First-principles data

At the G₀W₀@r2SCAN (with r2SCAN's spin-orbit coupling added) level, zircon (ZrSiO4) shows a calculated difference between the direct and fundamental band gaps (G0W0+SOC) of 0.29 eV.